Calculated properties

formula, space group, system, method, remark, result
the aqueous cleavage of the Si-Br bond of Si(SiH3)3-Br (a cluster model of silicon after a halogen's etch) by F⁻, -, "4 further explicit waters, etchant at 1 mol/L, associative path", ωB97M-V/C-PCM//B3LYP-D4, this method missed its lab check, "Gibbs energy of the intermediate relative to the separated reactants (adduct, 25 °C) -51.1 kJ/mol; Gibbs energy of the product complex relative to the separated reactants (25 °C) -53.0 kJ/mol"
Al₃Ru₂, I4/mmm, "Ti diffusing by the vacancy mechanism, substitutional on the Ru site, paired with V_Ru", optB86b-vdW on r2SCAN geometries, not checked against measurements; a structure wasn't relaxed in its final electronic state, solute-vacancy binding energy (positive if they attract) 0.02 eV
zinc-blende SiGe, F-43m, "interstitial F next to interstitial O, an ordered alloy, charge 0, spin 1/2, about Cs symmetry, nucleus: Si with 4 Ge at 2.39 to 2.43 Å and 1 F at 2.70 Å, 6.13 Å from the atom with the most spin, mean of 2 alike", hybrid DFT (HSE06), this charge is never the stable one; sensitive to the k-mesh; the isotropic part lacks core polarization, principal ²⁹Si hyperfine value (smallest in size) -5.80 MHz; principal ²⁹Si hyperfine value (middle in size) -5.97 MHz; principal ²⁹Si hyperfine value (largest in size) -14.4 MHz
interstitial B at the coincidence interface of tetragonal MoSi2(110) with β-Si3N4(0001), -, "solute coverage 1 atom per 0.53 nm², 3:1 coincidence cell, 29.9° rotation, Si₃N₄ strained 3.1% and 2.8%", RPBE, "not checked against measurements; an idealized interface, with no sites tried inside the Si3N4", segregation energy from an interstitial site in bulk MoSi2 (negative if bound) (most stable site) -2.88 eV